{"compound": "reaction [Co(H2O)6]²⁺ + C6H5O7³⁻ ⇌ [Co(C6H5O7)(H2O)3]⁻ + 3 H2O in aqueous solution", "system": "ligand, in any protonation state: citrate", "method": "r2SCAN-D4/SMD//B3LYP-D4 with 12 explicit outer waters", "remark": "the same calculation in ωB97M-V/SMD missed its lab check; the method's mean absolute error on like measurements is 1.9 log units", "log10 of the complex formation constant at 25 °C": 13.7}
{"compound": "aqueous-phase ligand exchange [Cu(H2O)4]⁺ + CH3S⁻ → [Cu(CH3S)(H2O)2] + 2 H2O", "system": "ligand, in any protonation state: methanethiolate", "method": "ωB97M-V/SMD//B3LYP-D4 with 12 explicit outer waters plus a DLPNO-CCSD(T) correction found without them", "remark": "the same calculation in ωB97M-V/SMD missed its lab check; the method's mean absolute error on like measurements is 2.3 log units; a structure keeps a stray imaginary mode", "log10 of the complex formation constant at 25 °C": 14.2}
{"compound": "the aqueous equilibrium [Ru(C2H3O2)(H2O)5]²⁺ + C2H3O2⁻ ⇌ [Ru(C2H3O2)2(H2O)4]⁺ + H2O", "system": "ligand, in any protonation state: acetate", "method": "r2SCAN-D4/SMD//B3LYP-D4 with 12 explicit outer waters", "remark": "the same calculation in ωB97M-V/SMD missed its lab check; the method's mean absolute error on like measurements is 1.9 log units; a structure keeps a stray imaginary mode", "log10 of the complex formation constant at 25 °C": 4.8}
{"compound": "the aqueous equilibrium [Ru(C2H4NO2)(H2O)4]²⁺ + C2H4NO2⁻ ⇌ [Ru(C2H4NO2)2(H2O)2]⁺ + 2 H2O", "system": "ligand, in any protonation state: glycinate", "method": "ωB97M-V/SMD//B3LYP-D4 with no outer waters", "remark": "this method missed its lab check; the method's mean absolute error on like measurements is 8.1 log units", "log10 of the complex formation constant at 25 °C": 22.7, "ΔG°_rxn(25 °C) [kJ/mol]": -129.5}